Calculated properties

Pt5S4Se6 [P1] by PBE+D3(BJ) => lattice constant a 3.690 Å, lattice constant b 7.971 Å, lattice constant c 10.28 Å
Ti2CN [P-3m1], Hf substituting for Ti, 5.56% Hf by PBE => lattice constant a 3.003 Å, lattice constant c 5.167 Å, mean distance from the doped site to its 6 nearest neighbours 2.216 Å, change in volume per atom 1.402 %